ordered In0.25Al0.75As (P-43m), silicon interstitial (Si_i), atomically ordered alloy
functional: r2SCAN with HSE06 band edges
remark: a lower state may be missing
ZPL for capture of a valence-band hole (initial charge state +1): 1.11 eV
lattice relaxation energy for hole capture by the +1 charge state: 0.33 eV
avg. phonon energy (h⁺ capture at q = +1): 27 meV
lower bound to the Huang-Rhys S factor for hole capture at a centre in charge state +1: 12.1
classical barrier for nonradiative hole capture in charge state +1: 0.46 eV
emission FWHM at room temperature for hole capture in charge state +1: 0.32 eV

Mo3Al (Pm-3n), free-standing 0.74 nm diameter [111] nanowire, 24 atoms per repeat, as Al6Mo18
functional: PBEsol on rescaled r2SCAN geometries
remark: functionals differ widely on its moments
DOS at EF: 0.737 states/(eV atom)

carbon (Fd-3m), nitrogen–sulfur complex (NC–SC), charge 0, spin 1/2, about Cs symmetry, nucleus: C with 4 C at 1.53 to 1.57 Å, 2.89 Å from the atom with the most spin, mean of 2 alike
functional: DD-PBE0 on HSE06 geometries
remark: this charge is never the stable one
isotropic ¹³C hyperfine coupling constant: 27.3 MHz
anisotropic ¹³C HFC A_aniso (A∥ = A_iso + 2A_aniso): 0.35 MHz
Voronoi spin population of the atom: 0.009 electrons

cleavage of SiH3Cl* into SiH3* and Cl* on NiSi(111) with Ni/Si termination and 1.9 preadsorbed Cp per nm², A = 1.54 nm²
functional: harmonic transition-state theory on RPBE//rev-vdW-DF2
log10 of the reverse rate constant in s⁻¹ at 300 °C, per site at unit coverages: -3.1
log₁₀ of the reaction probability per gas-surface collision at 300 °C, without blocking by the layer: -8.2

diniobium nitride (P-31m), tantalum diffusion via vacancies, on the Nb sublattice, in a pair with one Nb vacancy
functional: PBEsol on r2SCAN geometries
remark: not checked against measurements; activation energies built on it missed their lab check
migration energy in the (001) plane: 3.50 eV
Em (3D), upper bound: 4.15 eV
peak energy of the highest impurity–vacancy exchange step, measured from the most strongly bound impurity–vacancy pair: 3.50 eV

an interstitial O2 molecule in amorphous In-Ga oxide (In:Ga = 1:5), Fermi level at the conduction band minimum, against O2 gas
functional: HSE06 (relaxed in HSE06)
remark: a learned potential made the glass; not checked against measurements, and a related check on crystals missed; without dispersion
σ(E_f) across void-adjacent sites for q = 0: 0.29 eV
σ(E_f) across void-adjacent sites for q = -1: 0.32 eV
σ(E_f) across void-adjacent sites for q = -2: 0.33 eV

monoclinic hafnium oxide, calcium–hydrogen complex (Ca_Hf–H_i), charge -1, atom: O with 1 H at 0.99 Å, 2 Hf at 2.09 to 2.22 Å and 1 Ca at 2.30 Å, 1.0 Å from the defect
functional: PBEsol ΔSCF on r2SCAN geometries
remark: such values missed their lab check
oxygen 1s core-electron binding energy minus its value at the same site in the defect-free lattice: 1.24 eV
O 1s BE shift referenced to the mean over O sites in the pristine host: 1.00 eV

gaseous CoH(CO)2, name: dicarbonylhydridocobalt
functional: binary-encounter-Bethe (BEB) theory on Hartree-Fock orbitals with an ωB97M-V threshold
remark: not checked against measurements; its ionization threshold is unsure
total cross section for ionization by electron impact at 10 eV: 0.278 Å²
total cross section for ionization by electron impact at 12 eV: 0.679 Å²
total cross section for ionization by electron impact at 15 eV: 1.31 Å²
total cross section for ionization by electron impact at 20 eV: 2.49 Å²

amorphous Ga-Zn-O with Ga:Zn = 1:5, O atom (bonded to 3 Zn; to 1 Ga and 3 Zn without the defect; 2.12 Å from the defect) at interstitial H (charge -1; as a hydroxyl; nearest metals Ga at 2.4 Å, Zn at 2.4 Å, Zn at 2.8 Å, Zn at 3.0 Å and Zn at 3.1 Å)
functional: DFT-r2SCAN
remark: not checked against measurements; a learned potential made the glass; metals trap two of the electrons, and in HSE06 such forms are almost never as stable as charge +1; includes a lasting rearrangement of the glass; without the cell's charged background, about 0.2 eV higher per unit of positive charge; with the core hole its sign may differ
initial-state O 1s core-level shift (CLS) from the mean O binding energy in the defect-free film: -0.74 eV
initial-state O 1s core-level binding energy shift relative to the same atom in the defect-free structure: -1.11 eV

O/Cl-Ge(111) (one Cl atop every surface Ge, 1.6 O per nm²), reaction 1/2 O2(g) → O(surface), cell area 1.25 nm²
functional: r2SCAN+rVV10
remark: this method missed its lab check on metals; a rebuilt layer, which a real surface needn't reach
mean ΔE_rxn from zero up to this coverage: -1.89 eV
ΔEr averaged over the coverage interval starting at 0.8 nm⁻² and ending at this coverage: -2.20 eV

Q³ α-cristobalite SiO2(101) surface (4.9 SiOH nm⁻²), band of the bend of OH bonded to Hf and Si (one mode per cell) at the reacting site after the step O-HfCl3* + iPrOH → O-HfCl2(OiPr)* + HCl (earlier: HfCl4 binds at O-H and loses Cl as HCl), simulation cell of 1.6 nm²
functional: rev-vdW-DF2
remark: not checked against measurements; the product may have lower forms
IR intensity per cell from the dynamic dipole normal to the surface: 100 km/mol

Ir(hfac)(CO)2(ads) → Ir(CF3C(O)CC(CF3)O)(CO)2(ads) + H(ads) on Ir(211) bearing 7.7 NH per square nanometre, 1.82 nm² cell, hfac: hexafluoroacetylacetonate
functional: harmonic transition-state theory on RPBE//rev-vdW-DF2
remark: the barrier may be far too high, as the path may not begin at the reactant's lowest pose; may be too fast, as any rise to the separated fragments isn't counted
log₁₀ of the reaction probability per gas-surface collision at 300 °C, without blocking by the layer: -32.9

amorphous In-Ga-O with In:Ga = 1:2, O atom (bonded to 3 Ga; 2.88 Å from the defect) at an O vacancy holding one H (charge +1; as H on metal; the missing O was bonded to 3 Ga; nearest metals Ga at 1.6 Å, Ga at 2.8 Å, Ga at 2.9 Å, In at 3.1 Å and Ga at 3.5 Å)
functional: DFT-r2SCAN
remark: such values missed their lab check; a learned potential made the glass
¹⁷O C_Q: 5.20 MHz
quadrupolar asymmetry parameter ηQ: 0.75

Al3Ru2 (I4/mmm), sulfur trapped by the ruthenium vacancy
functional: RPBE on rescaled r2SCAN geometries
remark: not checked against measurements
log10 of the vacancy-to-host-atom ratio at which half of the sulfur is trapped at 100 °C: -40.4
log10 of the vacancy-to-host-atom ratio at which half of the sulfur is trapped at 400 °C: -22.7
log10 of the vacancy-to-host-atom ratio at which half of the sulfur is trapped at 800 °C: -14.5

Mg-doped wurtzite ZnS with Mg on 33.3% of cation sites, cell and ions relaxed to zero stress, single Zn32Mg16S48 SQS cell
functional: DFT-PBEsol
remark: not checked against measurements
static dielectric tensor component ε11 = ε22 at constant strain (3 ∥ c): 8.02
ε∥(0) for E ∥ c at fixed strain: 8.55
in-plane optical dielectric constant (perpendicular to c): 5.30
ε∞ parallel to c: 5.41

W at the coincidence interface of Cu(111) with C-terminated 3C-SiC(-1-1-1), one solute atom per 0.72 nm², matched at 13:9 surface cells, rotated by 13.9°, SiC strained by -1.4% and -1.4%
functional: RPBE
remark: the same calculation in r2SCAN missed its lab check; an idealized interface, with no sites tried inside the SiC
Rice-Wang change in work of separation per solute atom, solute on the Cu fracture surface (negative if embrittling): 0.67 eV